DFT results

Compound & Symmetry & Functional & Result \\
\hline
WReB4 & P-6m2 & r2SCAN meta-GGA & density 12.32 g/cm³; energy above competing phases 17 meV/atom; cohesive energy 7.07 eV/atom; states at Fermi level 0.26 per eV per atom \\
Ti$_{2}$Ni$_{3}$Ba$_{5}$O$_{15}$ & #164 & r²SCAN+U & density 6.30 g/cm³; energy above competing phases 27 meV/atom \\